Calculated properties

Formula; Symmetry; Theory; Result
InRa₂O₃Cl; P4/nmm; r²SCAN shifted to the HSE06 gap; "n⊥c (λ = 589 nm) 2.00; index of refraction along c at a wavelength of 589 nm 1.97"
Cs3KHg2Cl8; P-3m1; r²SCAN+rVV10 shifted to the HSE06 gap; "n⊥c (λ = 589 nm) 1.68; index of refraction along c at a wavelength of 589 nm 1.77"
Zr2Pt2SnGe; Pm; r²SCAN shifted to the HSE06 gap; "refractive index nb at 589 nm 5.05; n(589 nm) at 8° from the a axis 5.06; n (λ = 589 nm, E nearly ⊥ ab) 5.06"
Tl2HfI4Cl2; C2/m; r²SCAN+rVV10 shifted to the HSE06 gap; "n(589 nm) at 30° from the a axis 2.35; refractive index nb at 589 nm 2.44; index of refraction at 589 nm for light polarized 10° from the c-axis 2.46"